Computed values

bare CoSi2(111), ending in a Si-Co-Si trilayer, F atom (bonded to Mo; 3.0 Å above the adsorbate-free surface's top heavy atom) of intact adsorbed MoF6, coverage 0.91 per nm² by RPBE ΔSCF on r2SCAN+rVV10 geometries (remark: its lab check passed, but had no case like this; partly dissociated, with a bond stretched by over 18%; at best metastable, as a reacted form is lower) → core-level F 1s binding energy (from the Fermi level, calibrated to one measured line) 683.74 eV